Simulation summary

When Zn_Al point defect close to the interface of amorphous Al2O3 on amorphous InGaZnO4 (5.0 Å deep in the a-Al2O3 layer measured from interface 1, bonded to 5 O) is calculated with HSE (remark: one site in one model; this method missed its lab check), the A_iso(17O) of the atom with the highest spin population, q = 0 is -53.8 MHz.

When Zn_Si point defect close to the interface of amorphous SiO2 on amorphous InGaZnO4 (0.5 Å deep in the a-SiO2 layer measured from interface 2, bonded to 4 O) is calculated with HSE (remark: one site in one model; this method missed its lab check), the A_iso(17O) of the atom with the highest spin population, q = -1 is -56.4 MHz.

We ran HSE on extra O atom at an interstitial site near the amorphous HfO2/amorphous InGaZnO4 interface (0.8 Å into the amorphous InGaZnO4 from interface 2, bonded to 1 Hf + 1 In + 1 O at charge +1, bonded to 1 Ga + 2 Hf at charge -2) (remark: one site in one model; the defect moves or rebonds away from this site; its depth differs with its charge; this method missed its lab check) and found that its A_iso(17O) of the atom with the highest spin population, q = -1 is -52.6 MHz.